First-principles data

When Ta2PtTe6 in C2/m is calculated with r2SCAN+rVV10, the imaginary part of the dielectric constant due to interband transitions at 3 eV is 8.8 and the imaginary part of the dielectric constant due to interband transitions at 5 eV is 9.6.
When NiSbTe3 in C2/m is calculated with r2SCAN+rVV10, the imaginary part of the dielectric constant due to interband transitions at 3 eV is 14 and the imaginary part of the dielectric constant due to interband transitions at 5 eV is 5.4.
We ran r²SCAN on BaPdAg₂ in #63 and found that its imaginary part of the dielectric constant due to interband transitions at 0.5 eV is 33, its imaginary part of the dielectric constant due to interband transitions at 0.75 eV is 36, its imaginary part of the dielectric constant due to interband transitions at 1 eV is 31, its imaginary part of the dielectric constant due to interband transitions at 1.25 eV is 18, its imaginary part of the dielectric constant due to interband transitions at 1.5 eV is 13 and its imaginary part of the dielectric constant due to interband transitions at 2 eV is 9.5.
We ran r²SCAN on SrCaSn₂ in #26 and found that its imaginary part of the dielectric constant due to interband transitions at 3 eV is 16 and its imaginary part of the dielectric constant due to interband transitions at 5 eV is 5.5.
When IrAgZn₆ in #25 is calculated with r²SCAN, the imaginary part of the dielectric constant due to interband transitions at 0.5 eV is 65, the imaginary part of the dielectric constant due to interband transitions at 0.75 eV is 47, the imaginary part of the dielectric constant due to interband transitions at 1 eV is 37, the imaginary part of the dielectric constant due to interband transitions at 1.25 eV is 27, the imaginary part of the dielectric constant due to interband transitions at 1.5 eV is 25 and the imaginary part of the dielectric constant due to interband transitions at 2 eV is 16.
When LaPt5Ge2 in Immm is calculated with r²SCAN, the imaginary part of the dielectric constant due to interband transitions at 0.5 eV is 49, the imaginary part of the dielectric constant due to interband transitions at 0.75 eV is 47, the imaginary part of the dielectric constant due to interband transitions at 1 eV is 36, the imaginary part of the dielectric constant due to interband transitions at 1.25 eV is 27, the imaginary part of the dielectric constant due to interband transitions at 1.5 eV is 24 and the imaginary part of the dielectric constant due to interband transitions at 2 eV is 21.
When Hf₂Ge in #140 is calculated with r²SCAN, the imaginary part of the dielectric constant due to interband transitions at 0.5 eV is 37, the imaginary part of the dielectric constant due to interband transitions at 0.75 eV is 24, the imaginary part of the dielectric constant due to interband transitions at 1 eV is 20, the imaginary part of the dielectric constant due to interband transitions at 1.25 eV is 19, the imaginary part of the dielectric constant due to interband transitions at 1.5 eV is 19 and the imaginary part of the dielectric constant due to interband transitions at 2 eV is 15.
When Ta₂V₃P₂ in #12 is calculated with r²SCAN, the imaginary part of the dielectric constant due to interband transitions at 0.5 eV is 83, the imaginary part of the dielectric constant due to interband transitions at 0.75 eV is 45, the imaginary part of the dielectric constant due to interband transitions at 1 eV is 38, the imaginary part of the dielectric constant due to interband transitions at 1.25 eV is 37, the imaginary part of the dielectric constant due to interband transitions at 1.5 eV is 32 and the imaginary part of the dielectric constant due to interband transitions at 2 eV is 24.